Calculated properties

Crystal	Space group	Case	Method	Mean density of states in a window of roughly ±0.4 eV centred on EF [states/eV per atom]
ZnPd₃Ca₂	R3̄m	neutral palladium on the zinc site, 24-atom cell	optB88-vdW	0.363